crystal	system	method	remark	net atomic charge of As from Bader analysis, fourth atomic layer [e]
H-covered GaN(0001)	neutral As atom on N's site, H on three top atoms in four, 1.05 nm² cell	r2SCAN+rVV10	includes a rearrangement of the surface	-1.08